Calculated properties

| formula | space group | system | theory | remark | result |
|---|---|---|---|---|---|
| zinc-blende GaSb | F-43m | Mn substituting for Ga, 1 in 16 | r2SCAN+rVV10 | doubtful | net spin moment of the cell 4 μB |
| rhombohedral NiTeO$_2$ | #166 | N-for-O substitution (N$_\text{O}$), 1 in 16 | r²SCAN | doubtful | net spin moment of the cell 1.997 μB |
| double perovskite strontium aluminum niobate | - | As-for-O substitution (As$_\text{O}$), 1 in 24 | r2SCAN+D3(BJ) | - | net spin moment of the cell 1 μB; largest spin moment on one atom 0.324 μB |
| elpasolite CrNaK$_2$F$_6$ | - | neutral F self-interstitial (F$_\text{i}$), 30-atom cell | PBEsol+U | - | net spin moment of the cell 8 μB; largest spin moment on one atom 2.781 μB |